formula; space group; system; functional; remark; substitution energy [eV]
tetragonal CrN; #139; Ti replacing Cr, 1/16 substitution; DFT (r2SCAN); doubtful; -2.05
Ca8As5S; I-4; Sb substituting for As (site 2 of 2), 1 in 10; PBEsol+D3(BJ); doubtful: it includes the strain energy of another functional's geometry; 0.59
trigonal Sc3Co8Sn; #156; Zn replacing Co (site 1 of 4), 1/24 substitution; DFT-PBEsol; -; 0.17
trigonal ZrTi2Pt3Si3; #156; As replacing Si (site 1 of 3), 1/12 substitution; hybrid DFT (HSE06); doubtful: it includes the strain energy of another functional's geometry; 1.28
orthorhombic Sr5Ag2In; #69; Ba replacing Sr (9-fold site), 1/20 substitution; DFT-PBEsol; -; 0.10
NaLa2RuO6; P21/c; Mg substituting for Na, 1 in 4; hybrid DFT (HSE06); not the ground state; -2.14
orthorhombic Ca2Pt3AuGe4; #21; In replacing Ge (site 1 of 3), 1/12 substitution; DFT-PBEsol; -; 0.29
Mn2FeCo; Pmm2; Re substituting for Mn (next to 2 Co, 4 Fe and 6 Mn), 1 in 16; DFT (r2SCAN); doubtful: the reference from which the result counts may be unsound; -0.25